Calculations on CoBN2 (space group P-6m2) with rVV10 yield a cell volume per atom of 11.3 A^3/atom.